Within r²SCAN, In3O6Y [P2_1/m] is found to have a mass density of 7.09 g/cc and a cohesive energy of the solid of 5.14 eV atom⁻¹.